With PET-MAD-S 1.6 (machine-learned potential), we obtain for Nb2PtV2 in Pm, No. 6 (Pm configuration, 55% heteroatomic pairs) a shear modulus (VRH average) of 55.34 GPa, a VRH-averaged elastic modulus E of 150.4 GPa, a highest Gamma-point phonon wavenumber of the calculated cell of 303.9 cm⁻¹, a ΔE relative to the P2/m configuration of -7.367 meV per atom, a Poisson's ratio (Hill) of 0.359 and a longitudinal wave speed c_L in a polycrystal of 4.951 km s⁻¹.
Calculations on TiAg in P4/mmm with PET-OMAD-S (machine-learned potential) yield a shear modulus (VRH average) of 38.81 GPa, a VRH-averaged elastic modulus E of 105.1 GPa, an elastic constant C11 of 148.2 GPa, an elastic constant C12 of 103.0 GPa, an elastic constant C13 of 99.60 GPa and an elastic constant C33 of 179.2 GPa.
With PET-OMat-S (machine-learned potential), we obtain for ordered TaVSi2As1.5P0.5 in I4mm, No. 107 a shear modulus (VRH average) of 109.8 GPa, a VRH-averaged elastic modulus E of 267.6 GPa, an elastic constant C11 of 339.4 GPa, an elastic constant C12 of 45.17 GPa, an elastic constant C13 of 86.86 GPa and an elastic constant C33 of 313.4 GPa.
Calculations on H6MgSn in R-3, No. 148 with SevenNet-0 (machine-learned potential) yield a shear modulus (VRH average) of 17.54 GPa, a VRH-averaged elastic modulus E of 39.41 GPa, an elastic constant C11 of 32.13 GPa, an elastic constant C12 of -3.65 GPa, an elastic constant C13 of 16.83 GPa and an elastic constant C33 of 62.84 GPa.
With PET-OMat-S (machine-learned potential), we obtain for CsH4NiRb in I-4m2, No. 119 a shear modulus (VRH average) of 5.68 GPa, a VRH-averaged elastic modulus E of 14.84 GPa, an elastic constant C11 of 18.38 GPa, an elastic constant C12 of 11.47 GPa, an elastic constant C13 of 6.73 GPa and an elastic constant C33 of 28.90 GPa.
Calculations on Co4GeMn2Sb in P4/mmm, No. 123 with PET-OMat-S (machine-learned potential) yield a shear modulus (VRH average) of 81.47 GPa, a VRH-averaged elastic modulus E of 211.2 GPa, an elastic constant C11 of 299.0 GPa, an elastic constant C12 of 68.65 GPa, an elastic constant C13 of 143.8 GPa and an elastic constant C33 of 244.1 GPa.
Calculations on FeSn3Sr in I4mm, No. 107 with PET-OMat-S (machine-learned potential) yield a shear modulus (VRH average) of 21.23 GPa, a VRH-averaged elastic modulus E of 56.36 GPa, an elastic constant C11 of 95.51 GPa, an elastic constant C12 of 30.10 GPa, an elastic constant C13 of 39.31 GPa and an elastic constant C33 of 81.97 GPa.
With SevenNet-l3i5 (machine-learned potential), we obtain for UAs in Pm-3m a shear modulus (VRH average) of 27.57 GPa, a VRH-averaged elastic modulus E of 75.81 GPa, an elastic constant C11 of 123.2 GPa, an elastic constant C12 of 89.79 GPa, an elastic constant C44 of 38.54 GPa and a Poisson's ratio (Hill) of 0.375.